Calculated properties

formula & case & method & remark & reaction barrier with respect to the adsorbed reactant [eV] & E$_{TS}$ relative to the separated reactants [eV] & energy barrier of the back reaction from the adsorbed products [eV] & overall activation barrier including product desorption (maximum energy increase from any state to a subsequent one) [eV] \\
\hline
α-cristobalite SiO2(101) with 4.9 F per nm² & ligand transfer F* + SiF2Cl2 → Cl* + SiF3Cl, which hands Cl to a top Si atom (originally bonded to 3 O and 1 F), 1.63 nm² cell & ωB97M-V//r2SCAN+rVV10 with a CCSD(T) cluster correction & r2SCAN+rVV10 missed its lab check on barriers & 2.19 & 1.85 & 2.08 & 2.19 \\